[PBEsol] tetragonal Ta₂Mo₂CN(100) in I4̄m2, film thickness 6.5 Å: average nearest-neighbor distance ⟨dNN⟩ = 2.081 Å, slab thickness between the outermost nuclei = 4.749 Å, closest atom–atom distance = 2.014 Å
[PBE] rock-salt scandium nitride(001), film thickness 6.8 Å: average nearest-neighbor distance ⟨dNN⟩ = 2.204 Å, slab thickness between the outermost nuclei = 4.426 Å, closest atom–atom distance = 2.194 Å
[PBE] orthorhombic nickel germanide(100), film thickness 8.1 Å: average nearest-neighbor distance ⟨dNN⟩ = 2.376 Å, slab thickness between the outermost nuclei = 7.320 Å, closest atom–atom distance = 2.336 Å
[PBE] zinc-blende HfC in F-43m, (110) surface, 10.7 Å film: average nearest-neighbor distance ⟨dNN⟩ = 2.140 Å, slab thickness between the outermost nuclei = 8.799 Å, closest atom–atom distance = 2.108 Å
[PBEsol] B1 cesium chloride(110), film thickness 7.3 Å: average nearest-neighbor distance ⟨dNN⟩ = 3.377 Å, slab thickness between the outermost nuclei = 4.682 Å, closest atom–atom distance = 3.376 Å
[PBE+D3(BJ)] Janus SnSSe in P3m1, sheet, 3-layer: average nearest-neighbor distance ⟨dNN⟩ = 2.639 Å, z_max − z_min of the atomic positions = 14.93 Å, mean layer spacing = 5.925 Å
[PBE+D3(BJ)] monoclinic ScNbS₂Se₂ in C2/m, sheet, 1-layer slab: average nearest-neighbor distance ⟨dNN⟩ = 2.522 Å, z_max − z_min of the atomic positions = 3.288 Å, unit cell dimension a = 3.513 Å, cell length b = 6.247 Å
[PBEsol] TiSnS4 in Imma, (110) surface, 10.0 Å film: average nearest-neighbor distance ⟨dNN⟩ = 2.376 Å, slab thickness between the outermost nuclei = 8.309 Å, closest atom–atom distance = 2.278 Å
[PBEsol] orthorhombic TaNbAsP(100) in Imm2, film thickness 8.4 Å: average nearest-neighbor distance ⟨dNN⟩ = 2.482 Å, slab thickness between the outermost nuclei = 6.992 Å, closest atom–atom distance = 2.352 Å
[PBEsol] rhombohedral TiTaC(112̄0) in R3m, film thickness 6.2 Å: average nearest-neighbor distance ⟨dNN⟩ = 2.077 Å, slab thickness between the outermost nuclei = 4.616 Å, closest atom–atom distance = 2.029 Å
[PBEsol] rhombohedral Bi₂TeSe(112̄0) in R3̄m, film thickness 9.4 Å: average nearest-neighbor distance ⟨dNN⟩ = 2.892 Å, slab thickness between the outermost nuclei = 7.072 Å, closest atom–atom distance = 2.777 Å
[PBE+D3(BJ)] beta-indium monoselenide, sheet, 1-layer slab: average nearest-neighbor distance ⟨dNN⟩ = 2.663 Å, z_max − z_min of the atomic positions = 5.391 Å, unit cell dimension a = 4.027 Å
[PBE] tetragonal TaRu₂Al(110) in P4/mmm, film thickness 4.4 Å: average nearest-neighbor distance ⟨dNN⟩ = 2.580 Å, slab thickness between the outermost nuclei = 2.316 Å, closest atom–atom distance = 2.567 Å
[PBE] SnGeTeSe, sheet: average nearest-neighbor distance ⟨dNN⟩ = 2.698 Å, z_max − z_min of the atomic positions = 3.081 Å, unit cell dimension a = 6.239 Å, cell length b = 6.265 Å, mean Se–neighbor distance (3 nearest neighbors) = 2.709 Å, mean Te–neighbor distance (3 nearest neighbors) = 2.950 Å
[PBE+D3(BJ)] monoclinic AgInI₄ in P2/m, sheet, 2-layer: average nearest-neighbor distance ⟨dNN⟩ = 2.939 Å, z_max − z_min of the atomic positions = 10.26 Å, mean layer spacing = 6.744 Å
[PBE] SrCd2P2, (0001) film, about 15 Å thick (on the ordered crystal's own axes), with Pb for the outermost Cd: average nearest-neighbor distance ⟨dNN⟩ = 2.841 Å, z_max − z_min of the atomic positions = 13.76 Å, substituent–host nearest-neighbor distance in the film = 2.873 Å